First-principles data

[DFT (PBEsol)] NbSiC2 (P3m1), Ta on the Nb site, 1/9 substitution: density of states within about 0.4 eV of the Fermi level = 0.447 states/eV per atom
[r2SCAN+SOC] ordered W0.6Mo0.4 (Fmmm): density of states within about 0.4 eV of the Fermi level = 0.495 states/eV per atom